DFT results

r2SCAN gives Hf2VPt9 (P4/mmm) an E<sub>form</sub> of -0.9 eV/atom.
r2SCAN gives Zn<sub>2</sub>PdCaGe (Imm2) an E<sub>form</sub> of -0.5 eV/atom.
r2SCAN predicts that Rh<sub>6</sub>RuCr (P4/mmm) has an E<sub>form</sub> of -0.1 eV/atom.
r2SCAN gives GdEuLiS<sub>3</sub> (C2/m) an E<sub>form</sub> of -2.2 eV/atom.
r2SCAN predicts that Ga<sub>5</sub>Au<sub>3</sub>Sr (Cmcm) has an E<sub>form</sub> of -0.4 eV/atom.
r2SCAN gives Ga<sub>5</sub>Ag<sub>3</sub>La<sub>2</sub> (Ibam) an E<sub>form</sub> of -0.5 eV/atom.
r2SCAN gives CoGdSi (P4/nmm) an E<sub>form</sub> of -0.7 eV/atom.
r2SCAN gives Pt<sub>2</sub>Rh<sub>5</sub>Cr (I4/mmm) an E<sub>form</sub> of -0.1 eV/atom.
r²SCAN+rVV10 predicts that C<sub>24</sub>H<sub>28</sub>F<sub>10</sub>N<sub>2</sub>O<sub>6</sub> (P-1) has an E<sub>form</sub> of -0.5 eV/atom.
r²SCAN+rVV10 predicts that CsRb3Th2Te6 (C2/m) has an E<sub>form</sub> of -1.4 eV/atom.
r²SCAN+U predicts that Mo3(PO4)4 (P21/c) has an E<sub>form</sub> of -2.3 eV/atom.
r²SCAN+rVV10 predicts that AgLuBaSe<sub>3</sub> (Cmcm) has an E<sub>form</sub> of -1.8 eV/atom.
r²SCAN+rVV10 predicts that C18H20Br2N4O6 (P-1) has an E<sub>form</sub> of -0.3 eV/atom.
r2SCAN gives Ga<sub>4</sub>La<sub>3</sub>Ca (P4/mmm) an E<sub>form</sub> of -0.6 eV/atom.
r²SCAN+U predicts that NpCr<sub>2</sub>Ba<sub>3</sub>O<sub>9</sub> (P-3m1) has an E<sub>form</sub> of -3.0 eV/atom.
r2SCAN predicts that Zr<sub>2</sub>SrBaO<sub>6</sub> (P4/mmm) has an E<sub>form</sub> of -3.6 eV/atom.